First-principles data

CsFeMo₂O₈ [P-3m1, No. 164], neutral Mo vacancy, cell size N_atoms = 36; LDA (remark: not the ground state); net spin moment of the cell: 15 μB; largest spin moment on one atom: 4.043 μB
Rb2CuCl2Br2 [P21/c], Ag substituting for Cu, 1 in 4; r²SCAN (remark: doubtful: the moment doesn't fit the electron count, so bands are partly filled on this k-mesh); net spin moment of the cell: 2.394 μB; largest spin moment on one atom: 0.491 μB
CuAl2-type FeGe₂, Ge-site In, 1/16 substitution; GGA-PBEsol (remark: doubtful); net spin moment of the cell: 8.659 μB
FrIBrCl [R3m], neutral Cl interstitial, 32-atom cell; r²SCAN; net spin moment of the cell: 1 μB; largest spin moment on one atom: 0.421 μB